DFT results

the gas-phase reaction SnH3(NEt2) → SnH2 + HNEt2 / ωB97M-V//PBE0-D3(BJ) in PySCF (remark: not checked against measurements) / single-step barrier height in enthalpy at 298 K: 188.9 kJ/mol
hydroxylated α-Al2O3(0001) (15.3 bridging OH/nm²), band of the antisymmetric Mo-O stretch of O bonded to two Al and Mo (mixed with the bend of OH bonded to two Al; skeletal bend at Al bonded to six O; one mode per cell) at the reacting site after the step O-H* + O-MoF5* → (O)2MoF4* + HF (earlier: MoF6 binds at O-H and loses F as HF), 1.4 nm² cell / rev-vdW-DF2 (remark: the product may have lower forms) / average length of the stretching bonds: 1.858 angstrom
Ti [P63/mmc], randomly placed interstitial B atoms, 12.0 per 100 lattice sites / DFT (PBEsol) (remark: the lattice partly rebuilt itself on relaxing; a cell changed shape, which a film might not allow) / RMS atomic displacement from lattice sites: 0.38 angstrom / largest principal strain against the perfect crystal at equal volume (in any cell, uncertain by up to 2 points): 3.3 % / average number of titanium atoms coordinating an interstitial: 7.2
Mo (molybdenum) [Im-3m, No. 229], vacancy-mediated migration of Cu, on Mo's site, paired with a vacancy of Mo / optB86b-vdW on r2SCAN geometries (remark: the same calculation in r2SCAN missed its lab check on differences between solutes) / diffusion activation energy at the equilibrium vacancy concentration: 3.88 eV / diffusion activation energy at constant vacancy concentration: 0.98 eV
hydroxylated anatase TiO2(001) at a terminal OH coverage of 4.7 nm⁻², N atom (bonded to 2 C and Si, and to Ti of the surface) of intact adsorbed SiMe3(NMe2), coverage 0.78 per nm² / r2SCAN ΔSCF on r2SCAN+rVV10 geometries (remark: not checked against measurements; the real surface's full reconstruction is left out; at best metastable, as a reacted form is lower) / N 1s core-electron binding energy (CEBE) relative to that of N with 2 C and one Si as bonded neighbours in the free Me3SiNMe2 molecule: 0.38 eV / ΔBE_initial(N 1s) vs. N bonded to 2 C and Si in SiMe3(NMe2)(g): 2.05 eV / N 1s XPS shift, final-state part (ref. N bonded to 2 C and 1 Si in SiMe3(NMe2) gas): -1.67 eV
SiH3OC(CH3)(CHC(CH3)(O))(a) → acac(a) + SiH3(a) on CoSi (100) with Co/Si termination, acac: acetylacetonate / RPBE//rev-vdW-DF2 (remark: not checked against measurements; a lower, chelated state may have been missed) / energy of reaction with all species adsorbed separately: 0.10 eV
atomic Cl adsorbed on β-Si3N4(0001) with 6.0 Cl and 6.0 NH per nm², coverage 0.67 per nm² / r2SCAN+rVV10 / total Bader charge summed over the adsorbate atoms, net of nuclear charge: -0.24 e / vacuum-level change caused by the adsorbate: 0.18 eV / adsorbate spin magnetic moment from Hirshfeld partitioning (absolute value): 0.66 Bohr magnetons
Au (gold) [Fm-3m, No. 225], intrinsic-type stacking fault on the (111) plane, under 2% tensile biaxial strain in the plane / r2SCAN meta-GGA (remark: rough) / expansion normal to the fault plane: 0.06 angstrom
the gas-phase ligand exchange NbCl5 + Si2H6 → NbHCl4 + SiH3SiH2Cl / transition-state theory with Eckart tunneling on ωB97M-V//ωB97X-D3(BJ) (remark: not checked against measurements) / log₁₀[k∞(100 °C)/(cm³ molec⁻¹ s⁻¹)]: -23.9 / log₁₀[k∞(200 °C)/(cm³ molec⁻¹ s⁻¹)]: -21.9 / log₁₀[k∞(300 °C)/(cm³ molec⁻¹ s⁻¹)]: -20.5 / log₁₀[k∞(400 °C)/(cm³ molec⁻¹ s⁻¹)]: -19.6
tetragonal (P42/nmc) HfO2 with Sr on 9.38% of the cation sites and compensating vacancies on 4.69% of the O sites, stress-free, one quasi-random Hf29Sr3O61 cell / HSE06 on r2SCAN+rVV10 geometries (remark: not checked against measurements; the tetragonal cell is distorted, and is tetragonal only on average) / calculated bandgap (counting any defect levels): 5.90 eV
single N2 molecule in an interstitial position in amorphous 1:1 In-Ga oxide, charge 0, as an N2 molecule, with N bonded to no metal, and N bonded to no metal / r2SCAN meta-GGA (remark: a learned potential made the glass) / N–N bond distance: 1.093 angstrom / ω_max of the defect (harmonic, host fixed): 2403 cm^-1 / mean q_Bader of that N: -0.04 e
isolated neutral Al–Ga atom pair, lowest electronic state found, relative to the separate atoms / scalar-relativistic ωB97M-V (remark: not checked against measurements) / interaction energy ΔE_int at 1.1 Å: 42.16 eV / interaction energy ΔE_int at 1.2 Å: 28.62 eV / interaction energy ΔE_int at 1.3 Å: 19.62 eV / interaction energy ΔE_int at 1.4 Å: 13.38 eV / interaction energy ΔE_int at 1.5 Å: 8.932 eV / interaction energy ΔE_int at 1.6 Å: 5.737 eV
gaseous TaBr2, name: tantalum dibromide / binary-encounter-Bethe (BEB) theory on Hartree-Fock orbitals with an ωB97M-V threshold (remark: not checked against measurements; Hartree-Fock's electronic state may differ from DFT's; a ground state's spin is unsure) / total electron-impact ionization cross section Q_ion(8 eV): 0.0276 Å² / total electron-impact ionization cross section Q_ion(10 eV): 0.724 Å² / total electron-impact ionization cross section Q_ion(12 eV): 1.45 Å² / total electron-impact ionization cross section Q_ion(15 eV): 4.00 Å² / total electron-impact ionization cross section Q_ion(20 eV): 7.53 Å² / total electron-impact ionization cross section Q_ion(30 eV): 11.3 Å²
amorphous SiO2 with 4.1 OH per nm², reaction pyrrole → NC4H4* + H* (by N-H scission, opening one of the surface's Si-O bonds), 1.45 nm² cell, gas at 10 Pa / transition-state theory on HSE06-D3(BJ)//r2SCAN+rVV10 (remark: r2SCAN+rVV10 missed its lab check on sticking probabilities; one patch of a glass that a learned potential made; the adsorbed and transition states count from slightly different forms of the surface; the slab has a lower form; with estimated vibrations) / log10 k_fwd (k_fwd in s⁻¹, adsorbed reactant) at 250 °C: -9.1
gaseous Nb(O)H⁻, quartet, anion of: hydridooxoniobium / ωB97X-D3(BJ) (remark: a ground state's spin is unsure) / stockholder (Hirshfeld) charge on Nb: -0.17 e / stockholder (Hirshfeld) charge on O: -0.54 e / stockholder (Hirshfeld) charge on H: -0.29 e / Hirshfeld ρs(Nb): 2.97 / Hirshfeld ρs(O): -0.02 / Hirshfeld ρs(H): 0.04
CH3NC(CH2)NCH3/CoSi2(111) (Si-terminated, Si precoverage 16.1 nm⁻²), 1.12 nm² cell / rev-vdW-DF2 (remark: this method missed its lab check on clean surfaces) / ΔE_form with CH4, NH3 and H2 gases as the energy reference: 3.97 eV / ΔE_ads relative to the clean surface (positive = weaker adsorption): 0.36 eV
the reactant complex of the gas-phase ligand exchange Ru(EtCp)(dmpd) + Al(CH3)3 → Ru(EtCp)(CH3) + Al(dmpd)(CH3)2, singlet; dmpd: 2,4-dimethylpentadienyl / ωB97X-D3(BJ) / ΔS with respect to the free reactants at 298 K and 1 bar: -199.9 J/(mol K) / ruthenium–aluminum interatomic distance for the additional bond joining the reactants: 2.89 angstrom / MBO of the extra Ru–Al bond between the two reactants: 0.13 / net Hirshfeld charge on the first reactant moiety: 0.37 e
cleavage of the Ge–Si bond by aqueous F⁻ in the Ge(GeH3)2(OH)-SiH3 cluster model of SiGe, 3 further explicit waters, etchant at 1 mol/L, direct path with no adduct / ωB97M-V/SMD//B3LYP-D4 (remark: this method missed its lab check; ωB97M-V's barriers for Ge and SiGe are far above those from measured etch rates) / Gibbs energy of activation at 25 °C taken as the largest increase from the reactants or any preceding minimum: 141.0 kJ/mol / common logarithm of the transition-state theory (TST) rate per bond per second in 1 molar etchant at 25 °C: -11.9 / common logarithm of the per-bond second-order rate constant k2 in L mol⁻¹ s⁻¹ (Eyring theory, 25 °C, infinite dilution): -11.9
the reaction C2H6* → C2H5* + H* on Rh(111) / r2SCAN+rVV10//rev-vdW-DF2 (remark: the same calculation in rev-vdW-DF2 missed its lab check; the slab's lower magnetic state isn't used) / reaction barrier measured from the adsorbed reactant: 0.54 eV / transition-state energy relative to the gas-phase reactant: 0.14 eV
diamond-cubic germanium [Fd-3m, No. 227], N_Ge defect, at the measured lattice, charge -1, atom: Ge with 3 Ge at 2.46 to 2.47 Å and 1 N at 3.05 Å, 3.1 Å from the defect / r2SCAN meta-GGA / QTAIM atomic charge of Ge in the ground state: 0.01 e / defect-induced change in the Bader charge on germanium: 0.01 e
bixbyite yttrium oxide, Er_Y defect, on the 24d site with 6 O neighbours at a mean 2.28 Å / DD-RSH-CAM (remark: this charge state isn't settled) / shortest Er–O bond length, q = -2: 2.23 angstrom / Er displacement from the ideal lattice site, charge state -2: 0.25 angstrom
SF6 adsorption on NH2- and H-covered Si(100)-2×1, one NH2 and one H per dimer, all NH2 on the same side of the row, coverage 0.85 per nm², reacted: split into SF4 (unbound) and 2 × F (on Si), 2 S-F bonds opened / ωB97M-V//r2SCAN+rVV10 (remark: not checked against measurements; other products may be lower) / ΔE_ads, reactive, from the gas phase (exothermic < 0): -4.16 eV
the Al vacancy on Al/Y-terminated D019 Al3Y(10-10), ideal cut, lowest-energy termination / r2SCAN meta-GGA (remark: not checked against measurements; a lower path may exist) / magnitude of the imaginary frequency at the saddle point, across [001]: 4.6 THz
wurtzite-type Zn0.67Mg0.33O containing 2.08 at.% substitutional sulfur on an anion basis, stress-free, one quasi-random Zn32Mg16O47S cell / r2SCAN+rVV10 (remark: not checked against measurements) / piezoelectrically stiffened longitudinal sound velocity along the c axis: 6.82 km s⁻¹